First-principles data

grain boundary diffusion of W along the Σ5 (210)[001] symmetric tilt grain boundary in fcc Rh / PBEsol (remark: the same calculation in r2SCAN missed its lab check) / migration barrier of the pair of substitutional W and a vacancy on Rh sites (along [001]) 1.44 eV / migration barrier of the pair of substitutional W and a vacancy on Rh sites (along [1-20]) 1.75 eV / migration barrier of the W interstitial or interstitialcy (along [001]) 1.19 eV / migration barrier of the W interstitial or interstitialcy (along [1-20]) 1.53 eV